DFT results

TaW4 [C2/m], +1.2% biaxial strain in the (001) plane by GGA-PBEsol -> maximum first-shell bond length around tantalum 2.792 Å, lattice strain Δd/d_0 of the (001) planes -1.031 %
Cs3Cl2Br [Immm, No. 71], -3.6% uniaxial strain along [100] by GGA-PBE -> calculated min. direct gap 4.502 eV
SnPbSeTe [Pmn21, No. 31], at 3 GPa by B3LYP -> calculated bandgap 1.2 eV
MgPb2S2Se [P3m1, No. 156] by revTPSS (remark: doubtful: it includes the strain energy of another functional's geometry) -> formation enthalpy -0.6 eV/atom